We ran r²SCAN+rVV10 on Ta2WMoSe8 (P3m1) (-1.5% biaxial strain in the (0001) plane) and found that its calculated energy band gap is 0.00 eV.
When AlNiPt (P3m1) is calculated with EAM (force field) (remark: doubtful: it relaxed to a cell whose proportions differ from the given one's by over 8%), the mean atomic volume is 13.8 Å^3/atom.
When Sn₃Sr (Pm-3m) is calculated with PBE+D3(BJ), the formation enthalpy is -0.44 eV/atom.
We ran optB88-vdW on GeSiO4 (I-4) and found that its C33 is 77.88 GPa, its C44 is 31.01 GPa, its VRH Poisson's ratio is 0.235, its speed of sound (longitudinal, polycrystalline) is 4.561 km/s, its transverse sound velocity vt of the polycrystalline aggregate is 2.684 km/s and its Debye characteristic temperature from elastic data is 364.7 K.